{"formula": "O diffusion from a deeper to a shallower site at Al/Sc-terminated Al₃Sc(111)", "case": "1.1 O atoms/nm², from its most stable site 2.15 to 4.3 Å deep to that up to 2.15 Å deep", "xc": "RPBE on rescaled rev-vdW-DF2 geometries", "remark": "not checked against measurements", "overall barrier (without zero-point energy) [eV]": 0.17}
{"formula": "alpha-quartz SiO2", "sg": "P3221", "case": "C on O's site next to Ga on Si's site, charge 0, spin 1/2, about C1 symmetry, nucleus: O with 2 Si at 1.60 to 1.61 Å, 2.86 Å from the atom with the most spin", "xc": "HSE06", "isotropic ¹⁷O hyperfine coupling a [MHz]": -10.4, "axial ¹⁷O hyperfine coupling b (A∥ = a + 2b) [MHz]": -2.15, "quadrupole coupling eQVzz/h of ¹⁷O [MHz]": -5.44, "field-gradient asymmetry η": 0.09, "net spin on the atom (in its Voronoi cell) [electrons]": 0.015, "net s spin on the atom (in its PAW sphere) [electrons]": 0.001}